DFT results

MACE-MPA-0 (machine-learned potential) gives Al₈C₄SO₃ (R3m) (remark: doubtful: it relaxed to a cell whose proportions differ from the given one's by over 8%) a modulus of rigidity (Hill average) of 37.15 GPa, a Young's modulus (Voigt–Reuss–Hill average) of 94.28 GPa, an elastic stiffness constant C11 of 264.9 GPa, an elastic stiffness constant C12 of 131.3 GPa, an elastic stiffness constant C13 of 22.88 GPa and an elastic stiffness constant C33 of 34.69 GPa.